Computed values

Formula & Case & Method & Remark & Nuclear quadrupole coupling constant C_Q of ¹⁷O [MHz] \\
\hline
low-density amorphous InGaZnO₄ (5.53 g/cm³) & O atom (bonded to 2 In and 2 Zn; 2.88 Å from the defect) at interstitial H (charge -1; as H on metal; nearest metals Ga at 1.6 Å, Zn at 1.7 Å, Ga at 3.1 Å, Ga at 3.1 Å and Ga at 3.1 Å) & LAK on r²SCAN geometries & such values missed their lab check; a learned potential made the glass; usually not the lowest form at this charge & 1.89 \\